Calculated properties

Calculations on rhombohedral K2Na2BeP2 (R-3m, No. 166) with HSE06 yield a calculated minimum direct energy gap of 1.64 eV. Calculations on LiSbP2O7 (P21) with r²SCAN yield a calculated minimum direct energy gap of 4.93 eV. Calculations on cubic NaCdSb (F-43m, No. 216) with r²SCAN yield a calculated minimum direct energy gap of 0.30 eV. Calculations on cubic ZnTiF6 (zinc hexafluorotitanate) (Fm-3m, No. 225) with HSE06 yield a calculated minimum direct energy gap of 6.68 eV. Calculations on PbB2O4 (Pbcn) with HSE06 yield a calculated minimum direct energy gap of 4.91 eV and a calculated band gap in the presence of spin-orbit coupling of 4.36 eV. Calculations on cubic K3NbS4 (I-43m, No. 217) with HSE06 yield a calculated minimum direct energy gap of 3.10 eV. Calculations on tetragonal BaPbTi2O6 (I4mm, No. 107) with HSE06 yield a calculated minimum direct energy gap of 3.64 eV. With PBE, we obtain for tetragonal K2HgSiS4 (I-4, No. 82) a calculated minimum direct energy gap of 2.16 eV.